Calculated properties

With r2SCAN, we obtain for Mn6Fe7(10-11) (R-3m, rhombohedral) a surface energy of 2.15 J/m².

With r2SCAN, we obtain for CsSb2F7(1 1 -1) (C2/c, monoclinic) a surface energy of 0.13 J/m².